Task: estimate the r2SCAN result for tetragonal KCoF3 (space group P4/mmm).
Answer: cell length a 4.019 angstrom, crystal density 3.924 g/cc and average nearest-neighbor distance 2.180 angstrom
Experimentally, KCoF3 (perovskite, Pm-3m) has a density of 3.82 g/cm³.

Task: estimate the PBEsol result for hexagonal TaMoC2 (space group P-6m2) (under an applied pressure of 3 GPa).
Answer: cell length a 2.982 angstrom, lattice parameter c 5.388 angstrom, crystal density 12.05 g/cc, average nearest-neighbor distance 2.171 angstrom and average distance from the Mo site to its 6 nearest neighbors 2.155 angstrom

Task: estimate the r2SCAN result for orthorhombic Ag3CuIn8 (space group C222) (uniaxial strain ε = -1.6% along [100]).
Answer: cell length a 5.495 angstrom, cell length b 9.537 angstrom, lattice parameter c 9.903 angstrom, crystal density 8.355 g/cc, average nearest-neighbor distance 2.851 angstrom and shortest bond length from Cu to its first coordination sphere 2.748 angstrom

Task: estimate the PBE result for orthorhombic AuHgSn8 (space group C222) (uniaxial strain ε = -0.8% along [100]).
Answer: cell length a 6.700 angstrom, cell length b 12.07 angstrom, lattice parameter c 6.735 angstrom, crystal density 8.216 g/cc, average nearest-neighbor distance 2.930 angstrom and shortest bond length from Hg to its first coordination sphere 3.015 angstrom